DFT results

Ge$_{5}$SiN$_{8}$ (space group I$\bar{4}$), neutral germanium vacancy (site 2 of 2), 28-atom cell by GGA-PBE (remark: doubtful) -> largest local magnetic moment (spin contribution) 0.262 μ_B
Cd$_{4}$SSe$_{2}$Te (space group P3m1), neutral cadmium-on-selenium antisite (site 2 of 2), 32-atom cell by GGA-PBE -> mean outward relaxation of the nearest neighbours around the defect 0.177 angstrom, maximum atomic displacement in the host lattice 0.643 angstrom
Al$_{2}$PAs (space group Pmc2$_{1}$) by GGA-PBE -> formation enthalpy -0.55 eV per atom
TaW2Si6 (space group C2/m), (100) surface, 7.9 Å film by r²SCAN -> WF 4.37 eV